DFT results

4 layers of GaSe stacked AbbA CaaC AccA CaaC (anion sites in capitals), stacking sequence read from the bottom up, capital letters denote anions by optB86b-vdW (remark: not checked against measurements) → average electrostatic potential at the atoms of layer 2 relative to those of layer 1 (layers numbered from the bottom) 35.9 mV, average electrostatic potential at the atoms of layer 3 relative to those of layer 2 (layers numbered from the bottom) -1.2 mV, average electrostatic potential at the atoms of layer 4 relative to those of layer 3 (layers numbered from the bottom) -11.2 mV
a 6-layer stack of WS2 in AbA BcB AbA BcB CaC BcB stacking, sites lettered from the bottom, anions in capitals by HSE06 on r2SCAN+rVV10 geometries (remark: not checked against measurements) → average electrostatic potential at the atoms of layer 2 relative to those of layer 1 (layers numbered from the bottom) -41.1 mV, average electrostatic potential at the atoms of layer 3 relative to those of layer 2 (layers numbered from the bottom) 49.0 mV, average electrostatic potential at the atoms of layer 4 relative to those of layer 3 (layers numbered from the bottom) -49.4 mV, average electrostatic potential at the atoms of layer 5 relative to those of layer 4 (layers numbered from the bottom) -49.3 mV, average electrostatic potential at the atoms of layer 6 relative to those of layer 5 (layers numbered from the bottom) 41.2 mV